Simulation summary

Within DFT (PBEsol), double perovskite barium zinc tungstate is found to have a mean electron mass of 1.44 m_e. Within DFT (PBEsol), Pb₂ZrO₂Se₂ [I4/mmm, tetragonal] (under uniaxial strain of +3% in the [110] direction, other dimensions fixed) is found to have a mean electron mass of 0.26 m_e. ScAuLiAl [F-43m] was studied in BLYP, where its mean electron mass equals 0.77 m_e. MgCdZn₄S₆ [P3m1, trigonal] was studied in hybrid DFT (HSE06), where its mean electron mass equals 0.21 m_e. Within DFT (PBEsol), Hf₃GeO₈ [Cmmm, orthorhombic] (remark: doubtful) is found to have a mean electron mass of 0.75 m_e. Within DFT (r2SCAN), sulfur [Cmcm, orthorhombic] (at 6 GPa) is found to have a mean electron mass of 0.47 m_e. SrHfPb2O6 [F-43m] was studied in AM05, where its mean electron mass equals 0.36 m_e. Rh2O3(II)-type indium oxide ([001], [010] shear strain component = +3.6%) was studied in DFT-LDA, where its mean electron mass equals 0.14 m_e. Measurements on unstrained In2O3 (Ia-3) find an electron mass of 0.3 m_e (crystalline). Within rVV10, Ga2TeSe4 [C2/m] is found to have a mean electron mass of 0.18 m_e. Within mBEEF, Ba₄AsTe₂I [I4/mmm, tetragonal] (in the unit cell of Ba₄SbTe₂I) is found to have a mean electron mass of 0.43 m_e. Ca₂Cu₂ZnO₂S₂ [I4/mmm, tetragonal] (-3% isotropic strain within the (100) plane) was studied in DFT (PBEsol), where its mean electron mass equals 0.24 m_e. Within HSE12s, Cs₂ScCl₅ [P4/mmm, tetragonal] (remark: doubtful) is found to have a mean electron mass of 2.40 m_e. C₃H₆O [P2₁/c, monoclinic] was studied in DFT-LDA, where its mean electron mass equals 3.05 m_e. Within rev-vdW-DF2, H₂InCl₅ [P1, triclinic] is found to have a mean electron mass of 0.76 m_e. Within DFT (PBEsol), MgLi₂GeS₄ [I-42m, tetragonal] (remark: doubtful) is found to have a mean electron mass of 0.57 m_e. Within DFT (r2SCAN), BaCaHf₂O₆ [Pmm2, orthorhombic] is found to have a mean electron mass of 0.62 m_e. LaTaN₂O [Fmmm, orthorhombic] (under uniaxial strain of +3% in the [100] direction, other dimensions fixed) was studied in hybrid DFT (HSE06), where its mean electron mass equals 0.37 m_e. LaAlAs2O6 [R-3] was studied in hybrid DFT (HSE06), where its mean electron mass equals 1.03 m_e. Within mTASK, CuInSiTe₄ [I-4, tetragonal] is found to have a mean electron mass of 0.26 m_e. Within DFT (r2SCAN), theta-alumina (remark: doubtful: the differences between the cells may be largely numerical noise or rounding) is found to have a mean electron mass of 0.39 m_e. Mg4Zn2S3Te3 [P3m1] was studied in AM05, where its mean electron mass equals 0.20 m_e. InAl₃BAs₅ [Cm, monoclinic] was studied in hybrid DFT (HSE06), where its mean electron mass equals 0.40 m_e. epsilon-tellurium tetraiodide (+1.2% isotropic strain within the (001) plane) was studied in r2SCAN+D3(BJ), where its mean electron mass equals 1.17 m_e. Within r2SCAN+D4, C2Cl4N3P [Cmcm] is found to have a mean electron mass of 4.52 m_e. Within DFT (PBEsol), Zn₃Se₂Te [I-4m2, tetragonal] (uniaxial strain ∥ [100]: +3%) is found to have a mean electron mass of 0.08 m_e. Within r2SCAN+D3(BJ), C₈H₁₂ [C2/c, monoclinic] (at 2 GPa) (remark: doubtful: two programs disagree under rVV10) is found to have a mean electron mass of 1.23 m_e. Within hybrid DFT (HSE06), gallium nitride [P4₂/mnm, tetragonal] is found to have a mean electron mass of 0.21 m_e. As measured, GaN (P63mc) has an electron mass of 0.2 m_e. Cd4Zn4Se7Te [Pmm2] (+1.5% shear strain between [001] and [100]) was studied in DFT (r2SCAN), where its mean electron mass equals 0.11 m_e. Within DFT (r2SCAN), CaMoSe4 [I41/a] is found to have a mean electron mass of 0.76 m_e. Mg4SSe3 [Amm2] (+3.6% biaxial strain in the (001) plane, other dimensions held) was studied in DFT (r2SCAN), where its mean electron mass equals 0.23 m_e. Cs2PdF3Br [Amm2] was studied in DFT (PBEsol) (remark: doubtful), where its mean electron mass equals 2.09 m_e. C₂₆H₁₂Se₈ [P-1, triclinic] (in the unit cell of C₂₆H₁₂S₈) was studied in HSE06+D3(BJ), where its mean electron mass equals 2.55 m_e.